Computed values

rhombohedral AlAsPTl (#160) (on the lattice of InAlPAs) was studied in HSE06 hybrid DFT, where its theoretical Eg equals 0.88 eV.
Ge6S2Se3Te (P2/m) was studied in HSE06 hybrid DFT, where its theoretical Eg equals 0.16 eV.